compound & space group & system & experiment & functional & formation energy from the elements [eV/atom] \\
\hline
lead(IV) oxide (PbO$_2$) & I4/m, No. 87 & - & PbO2 (β, P42/mnm): formation enthalpy = -66.12 kcal/mol (298 K) & r2SCAN meta-GGA & -0.89 \\
NaTeO$_3$ & P2$_1$/c, No. 14 & - & - & r2SCAN+rVV10 & -1.39 \\
Ca3Cd2O5 & R-3m & - & - & r2SCAN+rVV10 & -2.50 \\
Nb$_3$As & Pm$\bar{3}$n, No. 223 & - & - & r2SCAN meta-GGA & -0.43 \\
CsTi$_4$Mo$_6$In$_4$ & P4/mmm, No. 123 & - & - & DFT (PBEsol) & -0.08 \\
RbPt$_2$RhSe$_6$ & P$\bar{3}$1m, No. 162 & - & - & r2SCAN+rVV10 & -0.63 \\
TiRu$_4$Ga$_5$ & Cmmm, No. 65 & - & - & r2SCAN meta-GGA & -0.51 \\
B2 ScCu & Pm-3m & - & - & r2SCAN meta-GGA & -0.27 \\
Sr$_3$LaBiSe$_3$ & I$\bar{4}$3m, No. 217 & - & - & r2SCAN meta-GGA & -2.06 \\
Ti$_2$BN & Pmma, No. 51 & - & - & r2SCAN meta-GGA & -1.43 \\
lanthanum rhodate (LaRhO$_3$) & R$\bar{3}$c, No. 167 & NM calculation & - & HSE06 hybrid DFT & -2.28 \\
tin arsenide (SnAs) & P6$_3$/mmc, No. 194 & - & - & r2SCAN+rVV10 & -0.06 \\